First-principles data

Task: estimate the SevenNet-0 (machine-learned potential) result for inverse perovskite PbBa3O.
Answer: compression modulus 44 GPa

Task: estimate the DFT-PBEsol result for Al3Mo2V2 (space group R-3m).
Answer: compression modulus 182 GPa

Q: What does DFT-r2SCAN give for Pt2CoCr (space group P4/mmm) (remark: doubtful: the cell isn't fully relaxed)?
A: The compression modulus is 166 GPa.

Q: What does MACE-MPA-0 (machine-learned potential) give for Al5ScN6 (space group P31m)?
A: The compression modulus is 163 GPa.

Q: What does SevenNet-0 (machine-learned potential) give for TlLi2AsSeS3 (space group Cm) (remark: doubtful: it relaxed to a cell whose proportions differ from the given one's by over 8%)?
A: The compression modulus is 22 GPa.

Task: estimate the MACE-MPA-0 (machine-learned potential) result for MgScPtAu (space group F-43m).
Answer: compression modulus 96 GPa

Task: estimate the DFT-r2SCAN result for PtRh2Mn3 (space group P-3m1).
Answer: compression modulus 183 GPa

Task: estimate the PET-MAD-S 1.6 (machine-learned potential) result for BaPtGa3 (space group I4mm).
Answer: compression modulus 67 GPa

Q: What does rVV10 give for Lu2CAt2 (space group P-3m1)?
A: The compression modulus is 41 GPa.

Task: estimate the SevenNet-0 (machine-learned potential) result for HfPb4Ba2O8 (space group I4/mmm).
Answer: compression modulus 83 GPa

Q: What does MACE-MPA-0 (machine-learned potential) give for VGeO4 (space group I41md)?
A: The compression modulus is 200 GPa.

Task: estimate the DFT-PBEsol result for Ca3Cd4 (space group Immm).
Answer: compression modulus 34 GPa

Task: estimate the MACE-MPA-0 (machine-learned potential) result for Ga2FeY8 (space group C2/m).
Answer: compression modulus 49 GPa

Task: estimate the PET-OMat-S (machine-learned potential) result for PdCuTa10 (space group P-1).
Answer: compression modulus 191 GPa

Task: estimate the DFT-PBEsol result for CuCdGaS3 (space group Cm).
Answer: compression modulus 75 GPa

Q: What does DFT-PBEsol give for GaAuMg2Se4 (space group I-42m)?
A: The compression modulus is 57 GPa.

Q: What does MACE-MPA-0 (machine-learned potential) give for Ca3SO5 (space group Imm2)?
A: The compression modulus is 77 GPa.

Task: estimate the DFT-PBEsol result for Hf2ZrSe (space group Cmcm).
Answer: compression modulus 130 GPa

Q: What does DFT-PBEsol give for Al2Nb3 (space group P4/mbm)?
A: The compression modulus is 167 GPa.

Q: What does DFT-r2SCAN give for Ti2CrCo (space group Fm-3m) (remark: doubtful)?
A: The compression modulus is 102 GPa.

Task: estimate the DFT-r2SCAN result for CrVNb2 (space group C2).
Answer: compression modulus 193 GPa

Q: What does PET-OMat-S (machine-learned potential) give for Sn3ScMg2 (space group Cmmm)?
A: The compression modulus is 55 GPa.

Task: estimate the PET-OMAD-S (machine-learned potential) result for Ba4SeSTe2 (space group Pmm2).
Answer: compression modulus 35 GPa

Q: What does vdW-DF2 give for ordered SrBa0.5Ca1.5NSb (space group Fmmm)?
A: The compression modulus is 47 GPa.

Q: What does PET-OMAD-S (machine-learned potential) give for Ti6In2N (space group P4/mmm)?
A: The compression modulus is 123 GPa.

Q: What does SevenNet-0 (machine-learned potential) give for AlYO3 (space group Pnma)?
A: The compression modulus is 186 GPa.
Experiment gives it a bulk modulus of 192 GPa (GdFeO3-type perovskite, isothermal, from high-pressure compression).

Task: estimate the DFT-PBEsol result for CaAu2AgAl2 (space group P-3m1).
Answer: compression modulus 73 GPa

Q: What does EAM (force field) give for NiCuTi4 (space group P4/mmm) (remark: doubtful: it relaxed to a cell whose proportions differ from the given one's by over 8%)?
A: The compression modulus is 114 GPa.

Q: What does DFT-r2SCAN give for cubic SnSrO3?
A: The compression modulus is 166 GPa.

Q: What does DFT-PBEsol give for Ca2MgPAs (space group Cmc21)?
A: The compression modulus is 50 GPa.

Q: What does PET-OMat-S (machine-learned potential) give for Sc3Mn2IrSn3 (space group Amm2)?
A: The compression modulus is 82 GPa.

Task: estimate the SevenNet-l3i5 (machine-learned potential) result for Ga2InBAs4 (space group R3m).
Answer: compression modulus 59 GPa